Simulation summary

With r2SCAN, we obtain for Zr2Ni2GaBi(001) surface [#122] (a half-occupied layer of Ni termination above Zr, from the bulk band edges) an ionization potential (IP) of 4.37 eV. Calculations on the (110) surface of Hg3CdTe4 [Pmn21] (ending in CdTe over HgTe) with r²SCAN+rVV10 yield a perpendicular relaxation of the outermost cadmium atoms away from the slab's central plane of -0.73 Å and a perpendicular relaxation of the outermost tellurium atoms away from the slab's central plane of 0.18 Å. With r2SCAN, we obtain for the (110) surface of YMgCu4 [F-43m] (ending in 2 Cu over YMgCu2) an E_vac − EF of 4.35 eV. With r2SCAN, we obtain for Sr2InNbO6(010) surface [#14] (O termination above O and Sr) a position of filled surface states above the valence band edge of 0.90 eV, an unoccupied surface-state position below the conduction band edge of 0.30 eV and a tensile surface stress τ averaged over in-plane directions of 0.7 N/m. With r²SCAN with HSE06 band edges, we obtain for P substituting for C in 15R-silicon carbide (3a site at x = 0, y = 0, z = 0.32, growth conditions giving the lowest defect formation energy) a formation energy ΔEf with the Fermi level at the center of the bandgap of 1.36 eV. With r2SCAN, we obtain for α-boron(10-11) surface [#166] (B termination above B and 2 B, from the bulk band edges) a CBM depth below vacuum of 3.34 eV. Calculations on TaVO5(001) surface [#85] (O (out of 5 O) termination above Ta, 4 O (out of 5 O) and 2 V) with r2SCAN yield a position of filled surface states above the valence band edge of 0.18 eV and a tensile surface stress τ averaged over in-plane directions of 1.1 N/m. With HSE06, we obtain for the (0001) surface of α-quartz SiO2 [P3221] (ending in O over Si, from the bulk band edges) an ionization potential (IP) of 11.39 eV. As measured, SiO2 (amorphous) has an ionisation energy of 9.4 eV. Calculations on H vacancy in Cs3B6H12Se4Br [P63mc] (site 6c at 0.43 0.57 0.8) with r²SCAN with HSE06 band edges yield a (+/0) CTL above the VBM of 2.13 eV, a donor ionization energy (+/0) of 3.49 eV, an acceptor ionization energy (0/−) of 4.16 eV and a (0/−) CTL below the CBM of 1.46 eV. With r2SCAN, we obtain for a random alloy of (BaxCa1−x)2CuO3 (x = 0.25) [#71] an enthalpy of mixing of 50.1 meV/atom, a regular-solution coefficient of the mixing energy of 0.802 eV per shared site, a net spin magnetization of 0.00 Bohr magnetons per atom, a volumetric mass density of 4.89 g cm⁻³ and an excess volume relative to Vegard's law of 1.0 %. With r2SCAN, we obtain for Heusler TmAu2In(110) surface [#225] (TmAu2In termination above TmAu2In) a tensile surface stress τ averaged over in-plane directions of 2.1 N/m. With r²SCAN+U, we obtain for olivine ferric phosphate(110) surface (a half-occupied layer of O termination above Fe, a half-occupied layer of O and P, from the bulk band edges) an ionization potential (IP) of 8.52 eV. With HSE06, we obtain for a random alloy of BxGa1−xN (x = 0.75) [#194] (remark: The cell didn't keep the structure that is given, since its atoms moved up to 1.3 Å from their sites, so its values are those of a distorted form) a calculated VBM–CBM gap of 4.23 eV. Calculations on an interstitial Cr atom in monoclinic zirconium dioxide [#14] (Δμ at the growth limit of lowest defect ΔHf) with r²SCAN with HSE06 band edges (remark: further charges may be stable) yield a formation energy ΔEf with the Fermi level at the center of the bandgap of 0.68 eV. Calculations on CdBeTe2(110) surface [#26] (CdBeTe termination above Te, from the bulk band edges) with r²SCAN+rVV10 yield a CBM depth below vacuum of 3.35 eV. With HSE06, we obtain for a Pd-on-Te antisite defect in BaPdTeO6 [#149] a (+/0) CTL above the VBM of 0.50 eV, a donor ionization energy (+/0) of 2.82 eV, an acceptor ionization energy (0/−) of 1.24 eV, a (0/−) CTL below the CBM of 2.08 eV, a (−/2−) CTL above the VBM of 2.11 eV and a (−/2−) CTL below the CBM of 1.21 eV. With r²SCAN with HSE06 band edges, we obtain for Al on Si's site in SrSiO3 [P-1] (site 2i at 0.04 0.02 0.7, in the growth that favours it most) an E_f(q = +1, EF = E_VBM) of 1.99 eV, an E_f(q = 0, EF = E_VBM) of 2.19 eV and an E_f(q = -1, EF = E_VBM) of 3.48 eV. Calculations on an interstitial H atom neighboring substitutional C in Si (silicon) with r2SCAN yield an Eb for C(Si)[0] + H(i)[+] ⇌ (C(Si)–H(i))[+] (positive = bound) of 0.47 eV, an Eb for C(Si)[0] + H(i)[0] ⇌ (C(Si)–H(i))[0] (positive = bound) of 1.10 eV and an Eb for C(Si)[0] + H(i)[−] ⇌ (C(Si)–H(i))[−] (positive = bound) of 0.78 eV. With r²SCAN+rVV10, we obtain for SbOF3 [#2] a calculated min. direct gap (incl. SOC) of 3.71 eV. Calculations on Hf3Cu4Si4(001) surface [#71] (Hf termination above 2 Cu) with r2SCAN yield an E_vac − EF of 3.89 eV. With r2SCAN, we obtain for V5SiC2(001) surface [#140] (a half-occupied layer of Si termination above 2 V) a perpendicular relaxation of the outermost silicon atoms away from the slab's central plane of 0.00 Å. With DD-RSH-CAM, we obtain for an interstitial H atom in BaAgSb [#194] an acceptor ionization energy (0/−) of 0.00 eV and a (0/−) CTL below the CBM of 0.43 eV. With r²SCAN+rVV10, we obtain for the (010) surface plane of Cu(OH)F (copper hydroxyfluoride) [#14] (OH termination above CuF, from the bulk band edges) a CBM depth below vacuum of 4.94 eV. Calculations on a Zn-on-N antisite defect in Zn2TaN3 [#36] (site at 0 0.35 0.86, multiplicity 4, Wyckoff letter a) with r²SCAN with HSE06 band edges (remark: further charges may be stable) yield a (3+/2+) CTL above the VBM of 1.55 eV, a (3+/2+) CTL below the CBM of 1.95 eV, a (2+/+) CTL above the VBM of 1.78 eV, a (2+/+) CTL below the CBM of 1.71 eV, a (+/0) CTL above the VBM of 2.36 eV and a donor ionization energy (+/0) of 1.13 eV.